Computed values

Ag$_{16}$RhSn$_{7}$Se$_{16}$S$_{8}$ (Pm) / r2SCAN+rVV10 / mean atomic volume 25.3 Å3/atom
Sr2Ni2Si (R-3m) / r2SCAN+rVV10 / density ρ 4.25 g/cc / E$_{hull}$ (compound itself excluded from the hull) 27 meV atom⁻¹ / atomisation energy per atom 4.07 eV/atom / DOS at the Fermi level 0.63 per eV per atom
Mn$_{10}$Sn$_{3}$Ge$_{3}$ (P$\bar{6}$2m) / r2SCAN meta-GGA / incompressibility 51 GPa
C14 Laves phase YTc$_{2}$ / r2SCAN+rVV10 / incompressibility 179 GPa
Tb3Cu4Sn2Ge2 (Immm) / r2SCAN meta-GGA / enthalpy of formation -0.66 eV/atom
MgHf3N4 (Pm-3m) / DFT (PBEsol) / elastic shear modulus 189 GPa / Young modulus 457 GPa
La$_{2}$O$_{2}$(O$_{2}$) (C2/m) / PBE0 / bandgap calculated with the PBE0 hybrid functional 6.03 eV
SrCa3Ag4 (Pmm2) / r2SCAN meta-GGA / elastic shear modulus 15 GPa / Young modulus 40 GPa